Compound, Symmetry, Case, Theory, Remark, Result
MoZn7, "Fm-3m, cubic", -, rev-vdW-DF2, not checked against measurements, E_f -0.01 eV/atom
single-silanol-terminated (101) surface of α-cristobalite SiO2 with a hydroxyl density of 4.9 nm⁻², -, "etch step (*O)3SiBr + H2O(g) → (*O)3Si(OH) + HBr(g) (H2O replacing Br), 1.63 nm² cell", RPBE//r²SCAN+rVV10, not checked against measurements, energy of adsorption before reaction (negative = favourable) -0.30 eV; ΔE (separated reactants → separated products) -0.22 eV; adsorbed product complex energy with respect to the isolated reactants -0.31 eV; desorption energy E_des of the volatile product 0.09 eV